Computed values

alpha-quartz SiO2 (P3221), C on O's site next to interstitial H, charge 0, spin 1/2, about C1 symmetry, nucleus: H with 1 C at 1.08 Å, part of the defect, 1.08 Å from the atom with the most spin | PBEsol on HSE06 geometries | isotropic ¹H HFCC a_iso -46.2 MHz | axial component b of the ¹H hyperfine tensor (with A∥ = a + 2b) -17.1 MHz | spin density integrated over the atom's Voronoi cell 0.068 electrons
gaseous GaBr3(CO), name: tribromo(carbonyl)gallium | ωB97M-V without VV10//ωB97X-D3(BJ) | total dipole moment 2.55 D
dissociation of an isolated WCl5 molecule into WCl4 and Cl⁻ upon capture of a free electron | CCSD(T)//ωB97X-D3(BJ) (remark: not checked against measurements) | thermochemical threshold at 0 K -0.79 eV
an isolated pair of neutral Ti and Tc atoms, lowest electronic state found, head-on collision, by centre-of-mass energy | scalar-relativistic ωB97M-V (remark: not checked against measurements) | closest-approach distance at 1000 eV 0.583 Å | closest-approach distance at 3000 eV 0.4017 Å
a-InGaZnO (In:Ga:Zn = 2:1:1), In atom (with a share of the trapped electrons; neighbours O at 2.11, 2.13 and 2.21 Å; nearest metal In at 2.93 Å; 2.74 Å from the defect) at interstitial H (charge -1; as a hydroxyl; nearest metals Ga at 2.5 Å, Ga at 2.6 Å, In at 2.7 Å, In at 2.7 Å and In at 2.8 Å) | r2SCAN (remark: not checked against measurements; a learned potential made the glass; metals trap two of the electrons, and in HSE06 such forms are almost never as stable as charge +1; includes a lasting rearrangement of the glass; without the cell's charged background, about 0.2 eV higher per unit of positive charge; with the core hole its sign may differ) | In 1s XPS binding energy shift (initial-state approximation) referenced to the mean of all In sites in the defect-free film 0.49 eV | defect-induced initial-state shift in the In 1s binding energy of the same atom 0.57 eV
gas-phase reaction Ru(EtCp)2 + H2O → Ru(EtCp)(OH) + EtCpH | transition-state theory on ωB97M-V//PBE0-D3(BJ) (remark: not checked against measurements; the saddle lies below the separated products; the barrier from the reactants' complex may be much higher) | log10(k_obs/s⁻¹) under pseudo-first-order conditions, 100 Pa co-reactant, 200 °C -20.6 | log10(k_obs/s⁻¹) under pseudo-first-order conditions, 100 Pa co-reactant, 300 °C -16.5 | log10(k_obs/s⁻¹) under pseudo-first-order conditions, 100 Pa co-reactant, 400 °C -13.6
C2H3O3⁻ binding to [Ga(H2O)6]³⁺ in water to give [Ga(C2H3O3)(H2O)4]²⁺ with release of 2 H2O, ligand, in any protonation state: glycolate | r2SCAN-D4/SMD//B3LYP-D4 with 12 explicit outer waters (remark: the same calculation in ωB97M-V/SMD missed its lab check; the method's mean absolute error on like measurements is 1.9 log units) | log K for binding at 25 °C 8.3
the gas-phase ligand exchange Ga(CH3)3 + SiCl4 → Ga(CH3)2Cl + SiCl3CH3 | transition-state theory with Eckart tunneling on ωB97M-V//ωB97X-D3(BJ) (remark: not checked against measurements) | log₁₀ reaction probability per collision (100 °C, high-pressure limit) -20.6 | log₁₀ reaction probability per collision (200 °C, high-pressure limit) -17.5 | log₁₀ reaction probability per collision (300 °C, high-pressure limit) -15.4 | log₁₀ reaction probability per collision (400 °C, high-pressure limit) -13.9
added hydrogen atom in amorphous Ti37Al27C36, arithmetic mean over the sampled cells, lowest-energy position | r2SCAN (remark: a learned potential made the glass) | distance from H to the nearest host atom 1.89 Å | coordination number of H 3.7
antipolar orthorhombic Pbca ZrO2 with an yttrium cation fraction of 6.25% and a compensating oxygen-vacancy concentration of 1.56% of O sites, film constrained in plane to the (111) net of the polar phase, biaxially strained by 0%, own lowest-energy orientation, alloy modeled by one Zr30Y2O63 SQS | LDA (remark: not checked against measurements) | energy above the polar Pca2_1 film -8.3 meV per formula unit
the aqueous conversion of [In(HS)(H2O)5]²⁺ (distorted octahedral, singlet) to [In(HS)(H2O)4]²⁺ (trigonal bipyramidal, singlet), balanced by liquid water; ligand, in any protonation state: sulfide | r2SCAN-D4/SMD//B3LYP-D4 with no outer waters (remark: not checked against measurements) | standard-state Gibbs free energy change (25 °C) 25.0 kJ mol⁻¹
h-BN (P63/mmc), vacancy of B next to interstitial H, at the measured lattice, charge 0, spin 1, about C2v symmetry, nucleus: N with 1 H at 1.02 Å and 2 B at 1.42 Å, 2.76 Å from the atom with the most spin | r2SCAN on HSE06 geometries | ¹⁴N nuclear quadrupole coupling constant 1.86 MHz | spin density integrated over the atom's Voronoi cell 0.063 electrons
the aqueous cleavage of the Si-O bond of SiF3-OSiH3 (a cluster model of SiO2) by two HF, 3 further explicit waters, etchant at 1 mol/L, its parts already together, associative path | r2SCAN-D4/SMD//B3LYP-D4 (remark: this method missed its lab check) | free energy of the product complex with respect to the isolated reactants at 25 °C -5.7 kJ mol⁻¹
OH/NH-covered β-Si3N4(0001), with 6.0 OH nm⁻² and 6.0 NH nm⁻², reaction Hacac → acac* + H* (by O-H scission, opening one of the surface's Si-N bonds; Hacac = acetylacetone (enol)), 1.50 nm² slab cell, gas phase at 10 Pa | transition-state theory on optB88-vdW//r2SCAN+rVV10 (remark: r2SCAN+rVV10 missed its lab check on sticking probabilities; the product can fall back, so it assumes a further step that takes 1 s; the slab has a lower form; with estimated vibrations) | log10 of the net rate per site in s⁻¹ at 150 °C, for this reaction in the absence of competing ones -22.9 | log10 of the net rate per site in s⁻¹ at 250 °C, for this reaction in the absence of competing ones -21.3 | log10 of the net rate per site in s⁻¹ at 350 °C, for this reaction in the absence of competing ones -20.2 | log10 of the net rate per site in s⁻¹ at 450 °C, for this reaction in the absence of competing ones -19.4
a-InGaZnO (In:Ga:Zn = 4:2:3), O atom (neighbours Zn at 1.93 Å (which has 4 O), Zn at 1.96 Å (5 O), In at 2.12 Å (5 O), Zn at 2.32 Å (5 O)), quenched structure 4, no defects, broadening of 1 eV, energy axis shifted so the ZnO peak matches experiment | r2SCAN with a full core hole (remark: such values missed their lab check; a learned potential made the glass) | O K-edge XANES onset energy at σ = 0.25 Mb 531.44 eV | center of mass of the O K-edge XAS spectrum between 528 and 548 eV 538.39 eV | O K-edge NEXAFS peak position (1st of 4) 534.2 eV | energy of the 2nd of 4 peaks in the O K-edge XANES 536.3 eV | energy of the 3rd of 4 peaks in the O K-edge XAS spectrum 539.1 eV | photon energy of the 4th of 4 absorption maxima at the oxygen K edge 541.4 eV
h-BN-like AlN with 8.33% Ga substitution on the cation sublattice, layers constrained to be planar, stress-free, Al44Ga4N48 SQS supercell, one configuration | HSE06 on r2SCAN+rVV10 geometries (remark: this method missed its lab check) | calculated band-gap energy (counting any defect levels) 4.5 eV
clean W(110) surface, reaction Mo(cht)(CO)3 → Mo(cht)(CO)3* (between the inhibitors; Mo(cht)(CO)3 = tricarbonyl(cycloheptatriene)molybdenum) at a full inhibitor layer of bis(dimethylamino)dimethylsilane (bound by SiMe2(NMe2)2 → SiC4H12N* + C2H6N*; 1.3 per nm²), A = 1.48 nm² per cell | optB88-vdW//r2SCAN+rVV10 (remark: not checked against measurements; the inhibitors move aside, over an unknown barrier; the top may be a constrained point on the way into the layer) | ΔE_TS (vs. separated reactants) 1.45 eV | energy barrier with respect to the adsorbed state 2.18 eV
amorphous In-Zn oxide (In:Zn = 1:1), Zn atom (neighbours O at 1.97, 1.99, 2.17 and 2.24 Å; H at 1.68 Å; nearest metal Zn at 2.83 Å; 1.68 Å from the defect) at interstitial H (charge -1; as H on metal; nearest metals Zn at 1.7 Å, In at 1.8 Å, Zn at 2.7 Å, Zn at 2.8 Å and Zn at 2.8 Å) | LAK ΔSCF on r2SCAN geometries (remark: not checked against measurements; a learned potential made the glass; usually not the lowest form at this charge; without the cell's charged background, about 0.2 eV higher per unit of positive charge) | XPS chemical shift ΔE_b of the Zn 2p level relative to its mean in the defect-free film 0.08 eV
capture of a free electron by vapor-phase Zr(SH)3 with dissociation to Zr(SH)2⁻ + SH | B2GP-PLYP-D3(BJ)//ωB97X-D3(BJ) (remark: not checked against measurements) | thermochemical threshold at 0 K 2.62 eV
bare (0001) surface of α-Al2O3, ordered monolayer of the carboxylic acid C9H18O2 (R-COOH → RCOO* + H*, R = octyl, H* on a surface anion), 5.11 molecules/nm², 1 per cell | rev-vdW-DF2 (remark: this kind of calculation missed its lab check; such tilts were far too large) | chain tilt with respect to the substrate normal 29 °
fluorine substituting for oxygen in amorphous indium gallium zinc oxide (In:Ga:Zn = 1:1:2), on O site, pre-defect bond distances to Ga/Zn/Zn = 1.82/1.96/1.97 Å, E_C − E_F = 0, w.r.t. ½F2 and ½O2 | r2SCAN (remark: a learned potential made the glass; not checked against measurements; one site in one model; in a larger cell the conduction band may take its electrons) | energy of formation for charge state -1 1.40 eV
w-GaN:Sc with Sc at 8.33% of cation sites, (0001) film with ε_xx = ε_yy = -3% in the film plane, one Ga44Sc4N48 SQS supercell, all dipoles reversed together via the layered hexagonal structure | PBEsol (remark: not checked against measurements) | ferroelectric switching energy barrier 619.1 meV per formula unit | energy of the switched state referenced to the as-built state, dopants staying on the same sites -0.1 meV per formula unit
silicon dangling bond backed by one germanium, one oxygen and one silicon atom near the interface of HfO2/SiO2 on Si0.75Ge0.25(001) strained to the silicon lattice, 0.6 Å into the Si0.75Ge0.25 from interface 1, the upper (001) face of Si0.75Ge0.25 against SiO2, total charge 0, reaction: Si• + HF → Si-F + H | RPBE + transition-state theory with a kT/h prefactor (remark: one path at one site in one model; the released atom ends up bonded, not free; the reactants have a lower arrangement; not checked against measurements) | log10(k_f/s⁻¹) with zero-point energy correction at 125 °C 4.0 | log10(k_f/s⁻¹) with zero-point energy correction at 400 °C 7.9
a-InGaZnO4 (cooling rate 3 K/ps), O atom (neighbours In at 2.06 Å (which has 6 O), In at 2.07 Å (5 O), In at 2.09 Å (5 O)), quenched structure 2, no defects, broadening of 1 eV, energy axis shifted so the ZnO peak matches experiment | r2SCAN with half a core hole (remark: such values missed their lab check; a learned potential made the glass) | O K-edge XANES onset energy at σ = 0.25 Mb 531.29 eV | center of mass of the O K-edge XAS spectrum between 528 and 548 eV 538.60 eV | O K-edge NEXAFS peak position (1st of 5) 532.7 eV | energy of the 2nd of 5 peaks in the O K-edge XANES 535.0 eV | energy of the 3rd of 5 peaks in the O K-edge XAS spectrum 538.4 eV | photon energy of the 4th of 5 absorption maxima at the oxygen K edge 541.9 eV